Simulation summary

According to PBEsol, monoclinic ordered SrTe0.6S0.2Se0.2 (Cm) has a volume per atom of 33 Å^3/atom.
According to r2SCAN, tetragonal NiCuIn4 (P4/mmm) (at a pressure of 3 GPa) has a volume per atom of 19 Å^3/atom.